DFT results

amorphous ZrO2, Be on Zr's site, mean over sites by HSE06 (remark: this method failed its lab check; a learned potential made the glass; the carrier often lies away from the defect) => transition level above valence band (0/-1) 2.01 eV, transition level below conduction band (0/-1) 3.20 eV, transition level above valence band (-1/-2) 1.18 eV, transition level below conduction band (-1/-2) 4.03 eV, transition level above valence band (0/-2) 1.60 eV, transition level below conduction band (0/-2) 3.61 eV
glassy TiO$_2$, $\mathrm{Fe_{i}}$, site-averaged by r2SCAN (remark: the same calculation in HSE06 failed its lab check; a learned potential made the glass) => transition level above valence band (+4/+3) 0.71 eV, transition level above valence band (+3/+2) 1.83 eV, transition level above valence band (+2/+1) 2.77 eV, transition level above valence band (+1/0) 2.95 eV